| formula | system | method | remark | result |
|---|---|---|---|---|
| Si3N4 | primary knock-on nitrogen atom, β-Si3N4 structure, PKA off the threefold axes with 3 Si neighbors, 182-atom supercell, 0 K, recoil direction [-0.17 0.03 0.14 1], 56° from the direction to a bonded neighbor, impact parameter 1.4 Å with the Si atom 1.0 Å ahead, single trajectory, PKA energy 20.6 eV | PBEsol on r2SCAN geometries | not checked against measurements | maximum potential energy along the trajectory relative to the perfect crystal 15.07 eV |
| W(110) (clean surface) | reaction MoCl5 → MoCl5* (between the inhibitors) at a full inhibitor layer of ethanol (bound by EtOH → C2H5O* + ½ H2; 6.7 per nm²), surface cell area 1.48 nm² | optB88-vdW//r2SCAN+rVV10 | not checked against measurements; the inhibitors move aside, over an unknown barrier | ΔE_rxn (separated reactants → adsorbed products) -1.19 eV |